First-principles data

- glassy InGaZnO4, Zn atom (bonded to 4 O; 3.14 Å from the defect) at an O vacancy holding one H (charge +1; as H on metal; the missing O was bonded to 2 In and 2 Zn; nearest metals In at 2.0 Å, Zn at 2.2 Å, Zn at 2.2 Å, In at 2.6 Å and Zn at 3.2 Å): HSE06 on r2SCAN geometries (remark: such values missed their lab check; a learned potential made the glass) ⁶⁷Zn NMR quadrupolar coupling parameter C_Q 23.7 MHz